Simulation summary

[transition-state theory on r2SCAN+rVV10] H-Ge(110) surface with each top Ge atom singly terminated, etch step (*Ge)(*GeH)2Ge• + BCl3(g) → (*Ge)(*GeH)2GeCl + BCl2(g) (the dangling bond taking Cl from BCl3), in-plane cell area of 1.36 nm² (remark: this method missed its lab check on barriers; semilocal DFT tends to lower or remove radicals' barriers; the products lie above the transition state): log10 of the reaction rate per free site in s⁻¹ from the gas phase at 1 Torr and 25 °C = -14.4, log10 of the reaction rate per free site in s⁻¹ from the gas phase at 1 Torr and 250 °C = -7.2, log10 of the reaction rate per free site in s⁻¹ from the gas phase at 1 Torr and 600 °C = -3.1, common logarithm of the rate coefficient in s⁻¹ for crossing the barrier from the adsorbed state at 25 °C = -8.3, common logarithm of the rate coefficient in s⁻¹ for crossing the barrier from the adsorbed state at 250 °C = 0.8, common logarithm of the rate coefficient in s⁻¹ for crossing the barrier from the adsorbed state at 600 °C = 5.6
[HSE06] galena (PbS) (Fm-3m), interstitial K: shortest K–S bond length, q = +1 = 2.88 Å
[RPBE + harmonic transition-state theory on rescaled rev-vdW-DF2 geometries and vibrations] migration of the P atom deeper into Ru at its (10-10) surface, 1.4 P·nm⁻², most stable surface site → most stable 2.15–4.3 Å subsurface site (remark: not checked against measurements; the saddle leads to a state with a displaced host atom): log₁₀[k(200 °C)/s⁻¹] = -43.5, log₁₀[k(300 °C)/s⁻¹] = -33.7, log₁₀[k(400 °C)/s⁻¹] = -26.8
[DD-r2SCAN] beta-Si3N4, magnesium at the silicon position next to a silicon-on-nitrogen antisite defect, N site type: 3 × Si at mean 1.73 Å, spin polarization 1 μB at q = 0 and 0 μB at q = -1, metastable minimum used for q = -1 (remark: such values missed their lab check): luminescence band width at 0 K for capture of an electron by the defect with charge 0 = 0.55 eV, PL FWHM (0 K, hole capture, initial charge -1) = 0.56 eV